Formula; Space group; System; experiment; Method; Remark; Result
wurtzite cadmium sulphide; -; -; band gap 2.42 eV (hexagonal); PBEsol0; -; computed band gap Eg 2.47 eV
K2TlAsCl6; R3, #146; -; -; DFT (PBEsol); -; heat of formation -1.31 eV/atom
Ga4PAs2Sb; R3m, #160; -; -; GFN1-xTB (tight binding); -; B0 59 GPa
Sn2GeSi; Pmm2, #25; under 0.5 GPa; -; SCAN; -; computed band gap Eg 0.00 eV
In2Ga2AlSb5; Imm2, #44; -; -; r2SCAN+D3(BJ)-ATM; -; heat of formation -0.21 eV/atom
BVO; I41/a, #88; lattice fixed to that of InVO4; unstrained BiVO4 (C2/c): highest zone-centre phonon 820 cm⁻¹ (powder, symmetric V-O stretching, Raman-active modes only, Raman spectroscopy); r2SCAN meta-GGA; without LO-TO splitting; highest optical phonon frequency at Γ 883 cm^-1
SrHfAu2Ga2; P-6m2; -; -; PET-OMat-S (machine-learned potential); without LO-TO splitting; highest optical phonon frequency at Γ 196 cm^-1
YCu3P2; P-3m1, #164; -; -; PET-OMAD-S (machine-learned potential); -; cell volume per atom 14.4 Å3/atom